- Nb5Ta4W (space group P4/mmm, #123): r²SCAN bulk modulus 197 GPa
- MgNi3Sn2 (space group P6/mmm, #191): r²SCAN bulk modulus 112 GPa
- AuKO2 (space group Pmmm, #47): r²SCAN bulk modulus 57 GPa
- B4NbNi2 (space group Immm, #71): r²SCAN bulk modulus 277 GPa
- AsIn4P3 (space group Amm2, #38): r2SCAN+rVV10 bulk modulus 68 GPa
- AuCa3In3Si2 (space group P-62m, #189): r²SCAN bulk modulus 61 GPa
- C6H18Cl2MnN18O4 (space group P3, #143): r2SCAN+rVV10 bulk modulus 22 GPa
- CaMg2Sr6 (space group C2/m, #12): r²SCAN bulk modulus 15 GPa